Formula & Symmetry & System & Theory & Remark & Result & observed \\
\hline
ordered Cd$_{0.2}$Zn$_{0.8}$S$_{0.8}$Te$_{0.2}$ & Cm, no. 8 & neutral Te antisite on the S site (TeS) (site 4 of 4), simulation box of 30 atoms & DFT-PBE & - & mean outward relaxation of the nearest neighbours around the defect 0.215 Å; displacement d$_{max}$ of the most displaced host atom 0.280 Å & - \\
BaSrTi2O6 & I4mm & V substituting for Ti, 1 in 6 & DFT-r2SCAN & doubtful: the cell isn't fully relaxed & calculated widest DOS gap near the Fermi level E$_{F}$ 1.010 eV; calculated energy gap between occupied and unoccupied states 0.000 eV & Ba0.5Sr0.5TiO3 (alloy, Pm-3m): optical gap 3.96 eV (film) \\
CuPb2TeO6 & I4/m, no. 87 & - & DFT-r2SCAN & - & lattice parameter a 5.411 Å; c 8.850 Å & - \\
CaF$_{2}$ & Fm$\bar{3}$m, no. 225 & neutral interstitial H atom (H$_{i}$), simulation box of 24 atoms & DFT-r2SCAN & - & total spin moment m$_{s}$ of the cell 1 μB & - \\
MgCd$_{3}$Zn$_{2}$Te$_{6}$ & P3m1, no. 156 & neutral vacant Zn site (VZn) (site 2 of 2), simulation box of 36 atoms & DFT-PBEsol & doubtful: the moment doesn't fit the electron count, so bands are partly filled on this k-mesh & calculated widest DOS gap near the Fermi level E$_{F}$ 0.713 eV; calculated energy gap between occupied and unoccupied states 0.000 eV & - \\
ordered Si$_{0.75}$Ge$_{0.25}$O$_{2}$ & P$\bar{4}$m2, no. 115 & - & SevenNet-0 (machine-learned potential) & doubtful: the cell and its end members may not have kept one structure & mixing enthalpy with respect to Fd$\bar{3}$m SiO$_{2}$ and Fd$\bar{3}$m GeO$_{2}$ 5.194 meV/atom & - \\
ordered Sn$_{0.25}$Ge$_{0.75}$ & P3m1, no. 156 & - & DFT (LDA) & - & lattice parameter a 4.097 Å; c 13.70 Å & - \\
Na$_{2}$CdS$_{2}$ & Ibam, no. 72 & - & DFT-PBEsol & - & crystal density 3.184 g/cm3; avg. NN distance r$_{NN}$ 2.623 Å; lattice parameter a 6.864 Å; b lattice parameter 10.77 Å; c 6.279 Å; Cd–neighbour distance averaged over the 4 closest atoms 2.553 Å & - \\